Simulation summary

crystal & symmetry & case & method & average volume per atom [Å3/atom] \\
\hline
orthorhombic Pb2HfTiO6 & Pmm2 & +2.4% biaxial strain in the (100) plane & PET-MAD-S 1.6 (machine-learned potential) & 13.8 \\
monoclinic GaAl3O6 & Cm & -0.75% biaxial strain in the (001) plane & PBEsol & 9.7 \\